Computed values

Calculations on Na3Li5O4 (P-43m) with PBEsol+D3(BJ) (remark: doubtful: the cell and its end members may not have kept one structure) yield an energy of mixing from Li2O and Na2O in the Fm-3m structure of 119.6 meV/atom.